Simulation summary

crystal; symmetry; functional; shear elastic modulus [GPa]; Young's modulus E [GPa]
BiMgCdAlTe2; Imm2, no. 44; r²SCAN+rVV10; 15; 41